DFT results

HSE06 hybrid DFT run on a-Si2N2O, substitutional Mo impurity at the Si site (Mo(Si)) (remark: this method missed its lab check in oxides; a learned potential made the glass; only 3 of 6 sites gave a value; often inside a band) finished: σ[ε_vert(+1→+2) − E_VBM] over sites = 0.16 eV
HSE06 hybrid DFT run on amorphous HfAl2O5, Mo on Al's site (remark: this method missed its lab check; a learned potential made the glass) finished: σ[ε_vert(-1→0) − E_VBM] over sites = 0.27 eV
HSE06 hybrid DFT run on amorphous HfO2, Se on O's site (remark: this method missed its lab check; a learned potential made the glass) finished: σ[ε_vert(+2→+1) − E_VBM] over sites = 0.30 eV, σ[ε_vert(+1→+2) − E_VBM] over sites = 0.27 eV, σ[ε_vert(+1→0) − E_VBM] over sites = 0.24 eV, σ[ε_vert(0→+1) − E_VBM] over sites = 0.21 eV, σ[ε_vert(-1→0) − E_VBM] over sites = 0.55 eV
HSE06 hybrid DFT run on a-Zr2Al2O7, substitutional Ge impurity at the Al site (Ge(Al)) (remark: this method missed its lab check; a learned potential made the glass) finished: σ[ε_vert(0→+1) − E_VBM] over sites = 0.38 eV, σ[ε_vert(0→-1) − E_VBM] over sites = 0.21 eV, σ[ε_vert(-1→0) − E_VBM] over sites = 0.44 eV
HSE06 hybrid DFT run on a-Si4N2O5, substitutional Y impurity at the Si site (Y(Si)) (remark: this method missed its lab check in oxides; a learned potential made the glass; HSE06 spreads holes too much in silica; only 3 of 6 sites gave a value) finished: σ[ε_vert(-1→0) − E_VBM] over sites = 0.23 eV
HSE06 hybrid DFT run on amorphous ZrO2, Os on Zr's site (remark: this method missed its lab check; a learned potential made the glass) finished: σ[ε_vert(-1→-2) − E_VBM] over sites = 0.28 eV, σ[ε_vert(-2→-1) − E_VBM] over sites = 0.22 eV
HSE06 hybrid DFT run on a-Ta2O5, substitutional Cd impurity at the Ta site (Cd(Ta)) (remark: this method missed its lab check; a learned potential made the glass; only 2 of 6 sites gave a value) finished: σ[ε_vert(-3→-2) − E_VBM] over sites = 0.17 eV
HSE06 hybrid DFT run on amorphous Al2O3, Br on O's site (remark: this method missed its lab check; a learned potential made the glass; only 2 of 6 sites gave a value) finished: σ[ε_vert(0→+1) − E_VBM] over sites = 0.98 eV
HSE06 hybrid DFT run on a-LaAlO3, substitutional Nb impurity at the Al site (Nb(Al)) (remark: this method missed its lab check; a learned potential made the glass) finished: σ[ε_vert(+2→+1) − E_VBM] over sites = 0.30 eV, σ[ε_vert(+1→+2) − E_VBM] over sites = 0.42 eV, σ[ε_vert(0→+1) − E_VBM] over sites = 0.32 eV, σ[ε_vert(-1→0) − E_VBM] over sites = 0.49 eV
HSE06 hybrid DFT run on a-SiN1.333, Ti at an interstitial site (Ti(i)) (remark: this method missed its lab check in oxides; a learned potential made the glass; only 2 of 6 sites gave a value) finished: σ[ε_vert(+2→+1) − E_VBM] over sites = 0.09 eV
HSE06 hybrid DFT run on a-Al3NO3, substitutional C impurity at the N site (C(N)) (remark: this method missed its lab check in oxides; a learned potential made the glass; often inside a band) finished: σ[ε_vert(+1→+2) − E_VBM] over sites = 0.33 eV
HSE06 hybrid DFT run on amorphous TiO2, S on Ti's site (remark: this method missed its lab check; a learned potential made the glass; only 2 of 6 sites gave a value) finished: σ[ε_vert(-1→0) − E_VBM] over sites = 0.00 eV
HSE06 hybrid DFT run on a-HfSiO4, Cl at an interstitial site (Cl(i)) (remark: this method missed its lab check; a learned potential made the glass) finished: σ[ε_vert(+1→0) − E_VBM] over sites = 0.24 eV, σ[ε_vert(0→-1) − E_VBM] over sites = 0.63 eV
HSE06 hybrid DFT run on a-Al2MgO4, electrons trapped by the film itself (remark: this method missed its lab check; a learned potential made the glass) finished: σ[ε_vert(-1→0) − E_VBM] over sites = 0.24 eV, σ[ε_vert(-2→-1) − E_VBM] over sites = 0.41 eV
HSE06 hybrid DFT run on a-Al2SiO5, O self-interstitial (O(i)) (remark: this method missed its lab check; a learned potential made the glass; HSE06 spreads holes too much in silica; only 2 of 6 sites gave a value) finished: σ[ε_vert(0→+1) − E_VBM] over sites = 0.23 eV
HSE06 hybrid DFT run on a-TeO2, substitutional Mo impurity at the Te site (Mo(Te)) (remark: this method missed its lab check; a learned potential made the glass) finished: σ[ε_vert(+2→+1) − E_VBM] over sites = 0.16 eV, σ[ε_vert(+1→+2) − E_VBM] over sites = 0.29 eV, σ[ε_vert(0→+1) − E_VBM] over sites = 0.23 eV, σ[ε_vert(-1→0) − E_VBM] over sites = 0.11 eV